Computed values

Crystal; Space group; Functional; Size of the Ge NMR quadrupolar coupling CQ [MHz]; Highest-frequency Ge NQR line [MHz]; Vzz at the As nucleus [×10²¹ V/m²]; EFG asymmetry (As); Size of the As NMR quadrupolar coupling CQ [MHz]; Highest-frequency As NQR line [MHz]
ZnGeAsP; R3m; r²SCAN; 39.4; 6.56; -13.4; 0.00; 101; 50.6